Calculated properties

1. gas-phase dissociative ionization e⁻ + ZrCl3(OtBu) → ZrCl2(OtBu) + Cl⁺ + 2 e⁻: PBE0-D3(BJ)//ωB97X-D3(BJ) (remark: not checked against measurements) E$_{th}$ (thermochemical, 0 K) 17.96 eV
2. reaction VO$_{2}$(OH)(g) + e⁻ → VO(OH)⁺(g) + O(g) + 2e⁻: ωB97M-V//ωB97X-D3(BJ) (remark: not checked against measurements; unsure, as CCSD(T) disagrees) E$_{th}$ (thermochemical, 0 K) 13.42 eV
3. gas-phase dissociative ionization e⁻ + V(NEtMe)2 → V(NEtMe)⁺ (rearranged) + NEtMe + 2 e⁻: PBE0-D3(BJ)//ωB97X-D3(BJ) (remark: not checked against measurements) E$_{th}$ (thermochemical, 0 K) 8.94 eV
4. gas-phase dissociative electron attachment e⁻ + InMe2Br → InMeBr⁻ + CH3: B2GP-PLYP-D3(BJ)//ωB97X-D3(BJ) (remark: not checked against measurements) E$_{th}$ (thermochemical, 0 K) 0.41 eV
5. gas-phase ion-pair formation e⁻ + Al(hfac) → Al⁺ + hfac⁻ + e⁻, hfac: hexafluoroacetylacetonato: PBE0-D3(BJ)//ωB97X-D3(BJ) (remark: not checked against measurements) E$_{th}$ (thermochemical, 0 K) 7.27 eV
6. WF$_{2}$Cl$_{3}$⁻ formation by electron attachment to gas-phase WF$_{2}$Cl$_{4}$ with loss of a neutral chlorine atom: PBE0-D3(BJ)//ωB97X-D3(BJ) (remark: not checked against measurements) E$_{th}$ (thermochemical, 0 K) -0.51 eV
7. gas-phase ion-pair formation e⁻ + HiPr-amd → (CH3)2CHNC(CH3)NH⁻ + iPr⁺ + e⁻, parent molecule: N,N'-diisopropylacetamidine: PBE0-D3(BJ)//ωB97X-D3(BJ) (remark: not checked against measurements) E$_{th}$ (thermochemical, 0 K) 8.77 eV
8. InH$_{2}$⁻ + OH channel of dissociative attachment to InH$_{2}$(OH) in the gas phase: CCSD(T)//ωB97X-D3(BJ) (remark: not checked against measurements) E$_{th}$ (thermochemical, 0 K) 2.58 eV
9. gas-phase ion-pair formation e⁻ + SiCl2(SMe) → SiCl(SMe)⁺ + Cl⁻ + e⁻: CCSD(T)//ωB97X-D3(BJ) (remark: not checked against measurements) E$_{th}$ (thermochemical, 0 K) 8.04 eV
10. the gas-phase dissociative electron attachment e⁻ + C2H5I → CH2ICH2⁻ (as loosely held pieces) + H, parent molecule: iodoethane: PBE0-D3(BJ)//ωB97X-D3(BJ) (remark: not checked against measurements) E$_{th}$ (thermochemical, 0 K) 0.85 eV
11. gas-phase ion-pair formation e⁻ + SiMe2(NH2)2 → SiMe2(NH2)⁺ + NH2⁻ + e⁻: CCSD(T)//ωB97X-D3(BJ) (remark: not checked against measurements) E$_{th}$ (thermochemical, 0 K) 9.68 eV
12. electron-impact polar dissociation of Ru(NH$_{3}$) gas to Ru⁻ + NH$_{3}$⁺: ωB97M-V//ωB97X-D3(BJ) (remark: not checked against measurements; a ground state's spin is unsure; an atom's spin-orbit lowering may be too small) E$_{th}$ (thermochemical, 0 K) 9.58 eV
13. gas-phase DEA reaction AsOI$_{2}$ + e⁻ → AsOI + I⁻: B2GP-PLYP-D3(BJ)//ωB97X-D3(BJ) (remark: not checked against measurements) E$_{th}$ (thermochemical, 0 K) -2.59 eV
14. SiCl(NH$_{2}$)$_{2}$⁻ + NH$_{2}$ channel of dissociative attachment to SiCl(NH$_{2}$)$_{3}$ in the gas phase: r²SCAN-D4//ωB97X-D3(BJ) (remark: not checked against measurements) E$_{th}$ (thermochemical, 0 K) 3.11 eV
15. gas-phase DEA reaction NH$_{2}$Br + e⁻ → NH$_{2}$ + Br⁻: r²SCAN-D4//ωB97X-D3(BJ) (remark: not checked against measurements) E$_{th}$ (thermochemical, 0 K) -1.27 eV
16. gas-phase dissociative ionization e⁻ + SMe → H2CS⁺ + H + 2 e⁻, parent molecule: methanethiyl radical: r²SCAN-D4//ωB97X-D3(BJ) (remark: not checked against measurements) E$_{th}$ (thermochemical, 0 K) 11.48 eV
17. gas-phase dissociative electron attachment e⁻ + Ti(OiPr)2 → Ti(OiPr) + OiPr⁻: PBE0-D3(BJ)//ωB97X-D3(BJ) (remark: not checked against measurements; a ground state's spin is unsure) E$_{th}$ (thermochemical, 0 K) 3.22 eV
18. the gas-phase dissociative electron attachment e⁻ + MoCp2(OH)2 → MoCp2(OH) + OH⁻: B2GP-PLYP-D3(BJ)//ωB97X-D3(BJ) (remark: not checked against measurements) E$_{th}$ (thermochemical, 0 K) 1.33 eV
19. gas-phase dissociative electron attachment e⁻ + ZrF4(NHMe2) → ZrF3(NHMe2)⁻ + F: PBE0-D3(BJ)//ωB97X-D3(BJ) (remark: not checked against measurements) E$_{th}$ (thermochemical, 0 K) 6.34 eV
20. the gas-phase dissociative electron attachment e⁻ + GeEt3Cl → GeEt3 + Cl⁻: PBE0-D3(BJ)//ωB97X-D3(BJ) (remark: not checked against measurements) E$_{th}$ (thermochemical, 0 K) 0.96 eV
21. ion-pair production in the gas phase (e + C$_{2}$F$_{5}$CH=CH$_{2}$ → CF$_{3}$CFCHCH$_{2}$⁺ + F⁻ + e), parent molecule: 3,3,4,4,4-pentafluoro-1-butene: PBE0-D3(BJ)//ωB97X-D3(BJ) (remark: not checked against measurements) E$_{th}$ (thermochemical, 0 K) 9.51 eV
22. gas-phase dissociative electron attachment e⁻ + C2F5CH=CH2 → CH2CHCF2 + CF3⁻, parent molecule: 3,3,4,4,4-pentafluoro-1-butene: B2GP-PLYP-D3(BJ)//ωB97X-D3(BJ) (remark: not checked against measurements) E$_{th}$ (thermochemical, 0 K) 1.85 eV
23. SbF$_{3}$ + O⁺ + 2e⁻ channel in the electron ionization of gas-phase SbOF$_{3}$: r²SCAN-D4//ωB97X-D3(BJ) (remark: not checked against measurements) E$_{th}$ (thermochemical, 0 K) 15.70 eV
24. the gas-phase dissociative ionization e⁻ + ZnCl(NiPr2) → Zn(NiPr2) + Cl⁺ + 2 e⁻: B2GP-PLYP-D3(BJ)//ωB97X-D3(BJ) (remark: not checked against measurements) E$_{th}$ (thermochemical, 0 K) 17.50 eV
25. gas-phase dissociative ionization e⁻ + Si(NMe2)2 → Si(NMe2)⁺ + NMe2 + 2 e⁻: B2GP-PLYP-D3(BJ)//ωB97X-D3(BJ) (remark: not checked against measurements) E$_{th}$ (thermochemical, 0 K) 9.87 eV
26. gas-phase dissociative electron attachment e⁻ + AlCl(SMe) → Al(SMe)⁻ + Cl: CCSD(T)//ωB97X-D3(BJ) (remark: not checked against measurements) E$_{th}$ (thermochemical, 0 K) 2.92 eV
27. the gas-phase ion-pair formation e⁻ + SiCl2(NH2)2 → SiCl(NH2)2⁺ + Cl⁻ + e⁻: CCSD(T)//ωB97X-D3(BJ) (remark: not checked against measurements) E$_{th}$ (thermochemical, 0 K) 7.59 eV
28. electron-induced dipolar dissociation of gaseous AuBr$_{2}$ into Br⁻ and AuBr⁺: ωB97M-V//ωB97X-D3(BJ) (remark: not checked against measurements) E$_{th}$ (thermochemical, 0 K) 8.37 eV
29. gas-phase reaction e + PbBr → Pb⁺ + Br + 2e: CCSD(T)//ωB97X-D3(BJ) (remark: not checked against measurements) E$_{th}$ (thermochemical, 0 K) 9.75 eV
30. the gas-phase ion-pair formation e⁻ + Zn(OH)(Me-amd) → Zn(Me-amd)⁺ + OH⁻ + e⁻, Me-amd: N,N'-dimethylacetamidinato: B2GP-PLYP-D3(BJ)//ωB97X-D3(BJ) (remark: not checked against measurements) E$_{th}$ (thermochemical, 0 K) 9.02 eV
31. the gas-phase dissociative ionization e⁻ + BH(NMe3) → B(NMe3)⁺ + H + 2 e⁻: ωB97M-V//ωB97X-D3(BJ) (remark: not checked against measurements; a ground state's spin is unsure) E$_{th}$ (thermochemical, 0 K) 8.74 eV
32. gas-phase ion-pair formation e⁻ + ZrF4(NMe3) → ZrF3(NMe3)⁺ + F⁻ + e⁻: ωB97M-V//ωB97X-D3(BJ) (remark: not checked against measurements) E$_{th}$ (thermochemical, 0 K) 8.97 eV